compound & system & method & remark & result \\
\hline
clean GaAs(110) surface after uptake of 8.9 Br atoms/nm² & surface area of 1.35 nm² per cell & r²SCAN+rVV10 & a rebuilt layer, which a real surface needn't reach; from a provisional projection & pre-modification mean ICOHP of the back bonds to As that survive, at surface Ga that becomes bonded to 1 added Br -4.97 eV; avg. ICOHP (Ga–As back bonds, intact), after modification, surface Ga bound to 1 added Br -5.16 eV \\
(0001) surface of ruthenium with every fcc hollow occupied by one hydrogen atom & C atom (bonded to 2 H and 2 C) of intact adsorbed (3-aminopropyl)triethoxysilane, areal coverage of 0.63 per square nanometer & RPBE ΔSCF on r²SCAN+rVV10 geometries & not checked against measurements; at best metastable, as a reacted form is lower; the hole is probably overscreened in this small cell & core-level C 1s binding-energy shift (relative to C bonded to 2 H and 2 C in gaseous APTES, after adding the adsorbate-free surface's work function) 0.04 eV \\
product complex of the gas-phase silylation Ti(CH3CH(CH3)O)4 + Si2H6 → Ti(CH3CH(CH3)O)3(SiH3) + SiH3OCH(CH3)2 & 2S+1 = 1 & ωB97X-D3(BJ) & - & entropy difference ΔS vs. free reactants (298 K, 1 bar) -200.8 J/(mol K); d(O–Si) of the additional bond between the reactants 2.00 angstrom; bond order (Mayer) of the additional O···Si bonding interaction between the reactants 0.44; sum of Hirshfeld atomic charges Σq over the fragment from reactant 1 0.18 e \\
pristine α-Al2O3(0001) & Si atom (in C2H6ClSi; bonded to 2 C and Cl, and to O of the surface) of reacted SiMe2Cl2 (split into C2H6ClSi (on O) and Cl (on Al)), areal coverage of 0.73 per square nanometer & r²SCAN on r²SCAN+rVV10 geometries & other products may be lower & ground-state Bader charge of Si 2.90 e; Bader charge on Si in the core-hole state, including the charge of the hole 2.24 e; Bader electrons gained by the adsorbate upon core-hole creation (overestimates the charge transfer) 0.26 \\
amorphous CaMgSi2O6 & reaction Si-O + NH3 → Si-NH2 + H-O of one molecule with one Si-O bond, at one 1.62 Å bond picked for a low transition state, with the attacked Si bonded to 4 O, and the leaving O to 1 Si, 2 Mg and 1 Ca at angles of 77°, 96° and 147° to the bond & r²SCAN+rVV10 & this method missed its lab check on reaction energies; a learned potential made the glass; other bonds change too; the search is unsure in glasses with a metal; the attacked bond doesn't fully break & ΔrG at 25 °C and gas partial pressures of 1 bar each 1.33 eV; ΔrG at 400 °C and gas partial pressures of 1 bar each 1.99 eV; ΔrG at 900 °C and gas partial pressures of 1 bar each 2.84 eV \\
acidic Si-O hydrolysis of Si(OH)3-OSn(OH)3 (Sn silicate cluster) with H3O⁺(aq) & explicit solvation by 3 further H2O, 1 mol dm⁻³ etchant, associative mechanism as an alternative to the lowest route found & ωB97M-V/C-PCM//B3LYP-D4 & this method missed its lab check; the metal has fewer neighbors than in many solids, so may react far more easily than its film; the metal may hold too few waters; forms with a further bridge, which can be much lower, were left out & Gibbs free energy barrier at 25 °C (largest rise from the reactants or any preceding minimum) 73.2 kJ/mol \\
Ga-Zn-O in the amorphous phase (Ga:Zn at. ratio 1:1) & O atom (bonded to 2 Ga and 1 Zn; 1.99 Å from the defect) at an O vacancy (charge +2; the missing O was bonded to 2 Ga and 1 Zn; nearest metals Zn at 2.1 Å, Ga at 2.1 Å, Ga at 2.5 Å, Ga at 3.1 Å and Ga at 3.7 Å) & DFT (r2SCAN) & not checked against measurements; a learned potential made the glass; includes a lasting rearrangement of the glass; without the cell's charged background, about 0.2 eV higher per unit of positive charge; with the core hole its sign may differ & O 1s BE shift (initial state only) vs. mean O BE of the defect-free film 0.07 eV; defect-induced initial-state shift in the O 1s binding energy of the same atom 0.17 eV \\
alpha-cristobalite SiO2 (101) surface carrying 4.9 × 10¹⁴ single silanols/cm² & band of the O-H stretch of weakly hydrogen-bonded OH bonded to Si (the 2nd highest in wavenumber of 3 such; one mode per cell) at the reacting site after the step Hf-O-H* + HfCl4 → Hf-O-HfCl3* + HCl (earlier: HfCl4 binds at O-H and loses Cl as HCl, then H2O replaces the grafted group's Cl with OH, releasing HCl (three times)), in-plane cell area of 1.6 nm² & DFT (PBEsol) & the product may have lower forms & average length of the stretching bonds 0.981 angstrom \\